Simulation summary

harmonic transition-state theory on optB88-vdW//rev-vdW-DF2 predicts that the reaction CH3CHCH2* → CH3CCH2* + H* on Cu(111) (remark: the same calculation in rev-vdW-DF2 missed its lab check on barriers) has a log10 of the forward rate constant in s⁻¹ (200 °C) of -0.8, a log10 of the forward rate constant in s⁻¹ (300 °C) of 1.6, a log10 of the forward rate constant in s⁻¹ (400 °C) of 3.3, a log10 of the backward rate constant in s⁻¹ (300 °C, per site at unit coverages) of 8.6 and a log10 of the reaction probability per collision from the gas (300 °C) of -10.9.
CCSD(T)//ωB97X-D3(BJ) gives the gas-phase dissociative electron attachment e⁻ + AlMe(NHtBu) → AlMe + NHtBu⁻ (remark: not checked against measurements) a thermochemical threshold energy at 0 K of 1.89 eV.
r2SCAN predicts that interstitial C at the coherent twin boundary on (112) in Nb in Im-3m (after sliding sideways from the ideal structure) (remark: not checked against measurements; may be too low, as whole planes slid; may not be converged with the cell's size) has a segregation energy (on the lowest site in the fault, negative if bound) of 0.007 eV.
HSE06 on r2SCAN geometries gives an O atom (bonded to 4 In at 2.15 to 2.31 Å) (the higher in coupling of 2 such) in amorphous In-Zn oxide (In:Zn = 5:1) (defect-free, quenched sample 1) (remark: such values missed their lab check; a learned potential made the glass) a quadrupole coupling C_Q of ¹⁷O of 3.05 MHz.